* CCHCHC + O → CCHCC + OH reaction with all species adsorbed on Rh(211): harmonic transition-state theory on rev-vdW-DF2 (remark: this method missed its lab check on barriers; the barrier may be too low, as DFT didn't follow the whole path) log10 of the forward rate constant in s⁻¹ at 200 °C, per site at unit coverages -3.6, log10 of the forward rate constant in s⁻¹ at 300 °C, per site at unit coverages -0.6, log10 of the forward rate constant in s⁻¹ at 400 °C, per site at unit coverages 1.4, log₁₀(k_−1/s⁻¹), reverse step, per site with θ = 1 for each reacting adsorbate, T = 300 °C 2.2
* intermediate in the gas-phase exchange of ligands between GaF3 and BH3 to give GaHF2 and BH2F, singlet state, old and new bonds both present: PBE0-D3(BJ)//ωB97X-D3(BJ) (remark: not checked against measurements) enthalpy at 298 K with respect to the infinitely separated reactants -112.2 kJ mol⁻¹